| Crystal | Space group | Case | Method | Result |
|---|---|---|---|---|
| hexagonal AgH | P6<sub>3</sub>/mmc, No. 194 | - | PET-OMAD-S (machine-learned potential) | volume 9.8 Å³ per atom |
| rhombohedral NaMoCl<sub>6</sub> | R-3, No. 148 | uniaxial [0001] strain of +1% | sX-LDA | magnetic moment 0.12 μB per atom |